compound	space group	case	observed	functional	remark	result
WSTe	-	2D form	-	HSE06	-	calculated widest gap near the Fermi level 1.691 eV; calculated gap between filled and empty levels 1.691 eV
MgZnSi2N4	P2_1, #4	-	-	PW91	-	calculated widest gap near the Fermi level 3.649 eV; calculated gap between filled and empty levels 3.649 eV
GeSb2STe3	R3m, #160	-	-	revTPSS	-	calculated widest gap near the Fermi level 0.215 eV; calculated gap between filled and empty levels 0.215 eV
anatase-type ZrO2	-	-	ZrO2 (phase not stated): band gap = 5.8 eV (indirect)	HSE06@PBE	-	calculated widest gap near the Fermi level 5.892 eV; calculated gap between filled and empty levels 5.892 eV
GeSiS4	I-4, #82	-	-	PBEsol	-	calculated widest gap near the Fermi level 2.218 eV; calculated gap between filled and empty levels 2.218 eV
Zn4SSeTe2	Cm, #8	-	-	PBE	-	calculated widest gap near the Fermi level 0.925 eV; calculated gap between filled and empty levels 0.925 eV
rock-salt RbBr	Fm-3m	neutral Br interstitial, 32-atom cell	undoped RbBr (rocksalt, Fm-3m): band gap = 7.4 eV	HSE06	doubtful: the cells may be in different spin or electronic states, so their differences needn't come from the stated change	calculated widest gap near the Fermi level 4.157 eV; calculated gap between filled and empty levels 0.730 eV; largest spin moment on one atom 0.404 μB
SnGe3Si2N8	Pm, #6	C-for-N substitution (CN) (site 1 of 8), 6.25% C	-	HSE06@PBE	-	calculated widest gap near the Fermi level 1.665 eV; calculated gap between filled and empty levels 1.665 eV; net spin moment of the cell 1 μB; largest spin moment on one atom 0.232 μB